At the hybrid DFT (HSE06) level, a sheet of Ge2O3 shows a cell length a of 4.847 Å and a separation of the outermost nuclei along the surface normal of 4.082 Å.